First-principles data

- UHf2O6 (C2/m): PBEsol mean distance between the hafnium site and the 6 closest atoms 2.070 Å
- monoclinic Zr2Hf2S7Se (Cm, monoclinic): r²SCAN mean distance between the hafnium site and the 6 closest atoms 2.555 Å
- monoclinic Rh10HfGe5 (Pm, monoclinic): r²SCAN mean distance between the hafnium site and the 6 closest atoms 2.721 Å
- monoclinic TaTiVHfS8 (P2/m, monoclinic): r2SCAN+D3(BJ) mean distance between the hafnium site and the 6 closest atoms 2.499 Å
- Zn2Hf2GeO8 (C2/m): r²SCAN mean distance between the hafnium site and the 6 closest atoms 2.087 Å
- monoclinic HfGeO4 (hafnium germanate) (P21/c, monoclinic): r²SCAN mean distance between the hafnium site and the 6 closest atoms 2.067 Å
- monoclinic HfPt2Se3Te3 (Cm, monoclinic): rev-vdW-DF2 mean distance between the hafnium site and the 6 closest atoms 2.810 Å
- monoclinic Ta2Hf3CrN6 (C2/m, monoclinic): r²SCAN mean distance between the hafnium site and the 6 closest atoms 2.284 Å
- HfSn3S4Se4 (Pm): r2SCAN+rVV10 mean distance between the hafnium site and the 6 closest atoms 2.622 Å
- monoclinic VHfS2Se2 (C2/m, monoclinic): r2SCAN+rVV10 mean distance between the hafnium site and the 6 closest atoms 2.555 Å